cubic Nb<sub>3</sub>Sn by DFT-PBEsol (remark: doubtful) => density of electronic states g(E) within roughly 0.4 eV on either side of the Fermi level 1.075 states/eV per atom